PBEsol gives RhIr₄Y₂B₄ in Fmmm, no. 69 an E_f of -0.75 eV per atom.

r2SCAN predicts that Si2Te3 in P-31m (remark: doubtful: it includes the strain energy of another functional's geometry) has an E_f of 0.01 eV per atom. Experiment gives Si2Te3 (P-31c) a formation enthalpy of -18.3 kcal/mol, or -0.159 eV/atom (mass spectrometry of vapour).

PET-OMAD-S (machine-learned potential) gives In₃Al₂NAs₃Sb in Cm, no. 8 an E_f of -0.24 eV per atom.

HSE06 predicts that CuCs₅As₂ in R-3m, no. 166 (remark: doubtful: it includes the strain energy of another functional's geometry) has an E_f of -0.34 eV per atom.

r2SCAN+D4 predicts that AlGa₂P₃ in C2, no. 5 (remark: doubtful: it includes the strain energy of another functional's geometry) has an E_f of -0.59 eV per atom.

SOGGA predicts that Al₁₂Ni₃CuNb₈ in R-3m, no. 166 (remark: doubtful: it includes the strain energy of another functional's geometry) has an E_f of -0.48 eV per atom.

SCAN+rVV10 gives a two-dimensional structure of SnHf₂SSe₅ in Cm, no. 8 (layer number N = 1) (remark: doubtful: it includes the strain energy of another functional's geometry) an E_f of -1.03 eV per atom.

PET-MAD-S 1.6 (machine-learned potential) predicts that ordered CdS₀.₆Te₀.₄ in R3m, no. 160 has an E_f of -0.68 eV per atom.

vdW-DF gives Ag₃SrBa₂O₆ in C2/m, no. 12 an E_f of -1.79 eV per atom.

PBEsol+SOC gives GaCuPt₂Sr in I-4m2, no. 119 an E_f of -0.54 eV per atom.

r2SCAN predicts that PtCo2Rh3Al6 in Cmmm (remark: doubtful: it includes the strain energy of another functional's geometry) has an E_f of -0.94 eV per atom.

r2SCAN predicts that SnZnRhRu in F-43m, no. 216 has an E_f of -0.33 eV per atom.

BEEF-vdW predicts that Mg3Y4Bi in R-3m (remark: doubtful: it includes the strain energy of another functional's geometry) has an E_f of -0.24 eV per atom.

MS-B86bl gives AgCoLa₂ in P2₁/m, no. 11 (remark: doubtful: it includes the strain energy of another functional's geometry) an E_f of -0.15 eV per atom.

TM gives Al₂ZnPtY in I4mm, no. 107 (remark: doubtful: it includes the strain energy of another functional's geometry) an E_f of -0.70 eV per atom.

MS-PBEl predicts that TaTiC₂ in P-3m1, no. 164 (remark: doubtful: it includes the strain energy of another functional's geometry) has an E_f of -0.76 eV per atom.